Calculated properties

cesium arsenide [P63cm, No. 185] was studied in the study of doping limits (r2SCAN+rVV10, against HSE06's band edges), where its p-type doping limit above the valence-band top equals 0.23 eV.

half-Heusler LiMgSb was studied in an optimally tuned hybrid with spin-orbit coupling, where its calculated band gap equals 1.72 eV.

Within DFT-r2SCAN, Ni2Pt2B [P63/mmc] is found to have a bulk modulus of 245 GPa.

Within DFT-r2SCAN, TiMo2B4 [Immm, No. 71] is found to have a formation energy of -0.76 eV per atom.

Within r2SCAN+rVV10, CsRbTaVN4 [I-4, No. 82] is found to have a net magnetic moment of 0.00 μB per atom.

Within DFT-r2SCAN, the Hf3C2(102) surface [Fddd, No. 70] is found to have a work function of 3.27 eV.

Within DFT-r2SCAN, the SrLa7GaAl7O24(01-12) surface [R3, No. 146] is found to have a surface energy of 1.53 J/m².

The (110) surface of CoIrB4 [Pmm2] was studied in RPBE (remark: on (110), nearest to B), where its barrier to splitting gaseous CO2 in RPBE equals 0.73 eV.

Within r2SCAN+rVV10, yttrium orthovanadate [I41/amd, No. 141] is found to have a net magnetic moment of 0.00 μB per atom.

LiInSe [R-3m, No. 166] was studied in r2SCAN+rVV10, where its bulk modulus equals 35 GPa.

Within DFT-r2SCAN, the BaGd7Sc7HfO16(110) surface [Cm, No. 8] (remark: may be polar) is found to have a surface energy of 0.86 J/m².

Al2Ge2O7 [Fdd2] was studied in DFT-r2SCAN, where its formation energy equals -2.44 eV per atom.